Simulation summary

PBEsol run on tau-MnAl in P4/mmm, Mn-site Au (Au_{Mn}), 1 of 16 replaced finished: density of states within about 0.4 eV of the Fermi level = 0.591 states/eV per atom, spin polarisation near the Fermi level = -41.50 %, largest spin moment on one atom = 2.305 μB
PBEsol run on TaNbCN in P3m1, neutral Nb vacancy (site 3 of 3), 48-atom cell finished: density of states within about 0.4 eV of the Fermi level = 0.347 states/eV per atom
PBEsol run on Ru1 Sn1 U1 in P-62m finished: density of states within about 0.4 eV of the Fermi level = 1.847 states/eV per atom, spin polarisation near the Fermi level = 61.61 %, largest spin moment on one atom = 1.363 μB
PBEsol run on Al9 Cu4 Pt2 in R3, Pt-site Au (Au_{Pt}) (site 2 of 2), 1 of 4 replaced finished: density of states within about 0.4 eV of the Fermi level = 0.246 states/eV per atom